When CsRbGeCl6 (F-43m) is calculated with the Bethe-Salpeter equation (on r2SCAN's bands), the lowest singlet exciton binding energy from the Bethe–Salpeter equation is 1.281 eV, the splitting between the lowest singlet and the lowest bright exciton is 589 meV, the E(first non-dark singlet) − E(S_1) is 589 meV, the total oscillator strength f_tot of the first bright exciton is 0.67 per nm³, the oscillator strength of the first bright exciton along its strongest polarization direction is 0.7 per nm³ and the energy of the lowest singlet exciton relative to the lowest triplet is 234.2 meV.